{"formula": "cesium rubidium calcium antimonide CsRbCa2Sb2", "sg": "P4mm", "case": "with the lattice vectors of CsRbCa2Bi2", "xc": "DD-r2SCANH", "theoretical E_gap [eV]": 2.48}
{"formula": "Hf-Al-Rh compound Hf5AlRh4", "sg": "P4/mmm", "case": "at 1.5 GPa", "xc": "GGA-PBEsol", "average volume per atom [Å³ per atom]": 17.0}
{"formula": "Ge1 N4 O2 Sn1 Ti8", "sg": "Imm2", "xc": "BEEF-vdW", "density of states within about 0.4 eV of the Fermi energy [states/eV per atom]": 0.530}
{"formula": "rubidium lead hafnium selenide Rb2PbHfSe4", "sg": "P2/m", "case": "with the lattice vectors of K2PbHfSe4", "xc": "GGA-PBEsol", "mean nearest-neighbour distance [angstrom]": 2.861, "mean distance between the rubidium site and the 6 closest atoms [angstrom]": 3.309}
{"formula": "PdCuAsSeS", "sg": "Cmc21", "xc": "BEEF-vdW", "E_form [eV/atom]": -0.26}
{"formula": "Ge1 In2 S1 Te2", "sg": "P3m1", "xc": "GGA-PBEsol", "average volume per atom [Å³ per atom]": 25.6}
{"formula": "tantalum vanadium oxide TaVO5", "sg": "Pmc2_1", "xc": "GGA-PBEsol", "remark": "doubtful", "direction-averaged hole mass mh (harmonic mean) [m₀]": 6.266}
{"formula": "Ag1 Au1 P4 Si4", "sg": "P2/c", "xc": "LDA", "density of states within about 0.4 eV of the Fermi energy [states/eV per atom]": 0.198}
{"formula": "Co2 Ga2 Ir1 Mn2 Pd1", "sg": "P-4m2", "case": "(001)-plane biaxial strain: +2.4%, cell clamped out of plane", "xc": "r²SCAN", "density of states within about 0.2 eV of the Fermi energy [states/eV per atom]": 0.394, "spin polarization near the Fermi level [%]": -0.55, "maximum site-projected spin moment [μ_B]": 3.661, "average in-plane stress (tensile positive) [GPa]": 7.924}
{"formula": "NaBaHgBi", "sg": "F-43m", "xc": "RPA@r2SCAN", "E_form [eV/atom]": -0.72}
{"formula": "C18H4I4N4S4", "sg": "P-1", "case": "at 2 GPa", "xc": "HSE06+D3", "remark": "doubtful", "average electron effective mass [m₀]": 1.23}
{"formula": "Cu-Zn compound Cu4Zn3", "sg": "Immm", "case": "at 7.5 GPa", "xc": "r2SCAN+rVV10", "density of states within about 0.2 eV of the Fermi energy [states/eV per atom]": 0.248}